DD-PBE0 on HSE06 geometries gives Os on In's site in bixbyite In2O3 (space group Ia-3) (charge +1, spin 1, on the In site with 6 O at a mean 2.18 Å, about Ci symmetry, nucleus: In with 6 O at 2.11 to 2.22 Å, 3.83 Å from the atom with the most spin, mean of 2 alike) (remark: rough, as it's sensitive to the k-mesh; the isotropic part lacks core polarization) a ¹¹⁵In isotropic hyperfine constant of 26.5 MHz and a ¹¹⁵In dipolar hyperfine coupling T (A∥ = A_iso + 2T) of 1.33 MHz.
HSE gives a vacancy–H defect pair (V_P–Hᵢ) in zinc blende InP (space group F-43m, cubic) (charge +1, spin 1/2, about Cs symmetry, nucleus: In with 4 P at 2.56 to 2.57 Å, 4.26 Å from the atom with the most spin) (remark: this charge is never the stable one; the isotropic part lacks core polarization) a ¹¹⁵In isotropic hyperfine constant of 116 MHz and a ¹¹⁵In dipolar hyperfine coupling T (A∥ = A_iso + 2T) of 5.98 MHz.